According to transition-state theory on ωB97M-V//r²SCAN+rVV10, the reaction O-H* + Co(iPr-amd)2 → O-Co(iPr-amd)* + HiPr-amd (Co(iPr-amd)2 = bis(N,N'-diisopropylacetamidinato)cobalt) at a full inhibitor layer of (dimethylamino)trimethylsilane (bound by SiMe3(NMe2) + H* → SiC3H9* + C2H7N; 2.8 per nm²) on amorphous SiO2 surface bearing 4.1 OH groups per nm² (1.45 nm² slab cell, gas phase at 10 Pa) (remark: not checked against measurements; a higher saddle may lie on the way; from a constrained structure, not a true saddle; one patch of a glass that a learned potential made; the slab has a lower form; the true top may be higher; with estimated vibrations) has a kB T² d ln k/dT for the reaction from the adsorbed state at 250 °C of 2.22 eV, a decadic logarithm of the rate coefficient in s⁻¹ for reaction out of the adsorbed state at 250 °C of -12.1 and a decadic logarithm of the reaction probability per incident molecule at 250 °C of -23.9.
At the transition-state theory on r²SCAN+rVV10 level, the reaction [C4H9S]* + MoCl5 → Cl* + [C4H9S]MoCl4 at a full inhibitor layer of butanethiol (bound by BuSH + F* → C4H9S* + HF; 4.2 per nm²), less one molecule per cell, on fluorine-functionalized amorphous HfO2 at a coverage of 6.7 F/nm² (1.19 nm² slab cell, gas phase at 10 Pa) (remark: not checked against measurements; from a constrained structure, not a true saddle; one patch of a glass that a learned potential made; the slab has a lower form; the top may be a constrained point on the way into the layer; with estimated vibrations) shows a kB T² d ln k/dT for the reaction from the adsorbed state at 400 °C of 0.67 eV, a lg(A/s⁻¹) for the forward reaction of the adsorbed reactant, T = 400 °C of 13.2, a decadic logarithm of the rate coefficient in s⁻¹ for reaction out of the adsorbed state at 400 °C of 8.2, a log10 of the reverse rate constant in s⁻¹ at 400 °C of 7.1 and a decadic logarithm of the reaction probability per incident molecule at 400 °C of -2.9.
According to transition-state theory on rev-vdW-DF2//r²SCAN+rVV10, the reaction Ru(tmm)(CO)3 → Ru(tmm)(CO)2* + CO* (Ru(tmm)(CO)3 = tricarbonyl(trimethylenemethane)ruthenium) at a full inhibitor layer of (dimethylamino)dimethyl(octyl)silane (bound by SiMe2(nOct)(NMe2) → SiC12H28N* + ½ H2; 1.3 per nm²), less one molecule per cell, on Cu (111), bare (1.48 nm² slab cell, gas phase at 10 Pa) (remark: not checked against measurements; with estimated vibrations) has a kB T² d ln k/dT for the reaction from the adsorbed state at 250 °C of 0.50 eV, a decadic logarithm of the rate coefficient in s⁻¹ for reaction out of the adsorbed state at 250 °C of 8.2, a log10 of the reverse rate constant in s⁻¹ at 250 °C of 3.6 and a log10 of the site-normalised forward rate (s⁻¹) at 250 °C, reverse step neglected of 0.5.
According to transition-state theory on rev-vdW-DF2//r²SCAN+rVV10, the reaction ZrCp(NMe2)3 → Zr(C5H5)(NMe2)2* + NMe2* (ZrCp(NMe2)3 = (cyclopentadienyl)tris(dimethylamido)zirconium) on bare (100) face of TiN (1.16 nm² slab cell, gas phase at 10 Pa) (remark: this method missed its lab check on sticking probabilities; a higher saddle may lie on the way; a structure isn't fully relaxed; crowded by its periodic images) has a kB T² d ln k/dT for the reaction from the adsorbed state at 250 °C of 0.80 eV, a decadic logarithm of the rate coefficient in s⁻¹ for reaction out of the adsorbed state at 250 °C of 4.7, a log10 of the reverse rate constant in s⁻¹ at 250 °C of -1.0 and a log10 of the site-normalised forward rate (s⁻¹) at 250 °C, reverse step neglected of 3.0.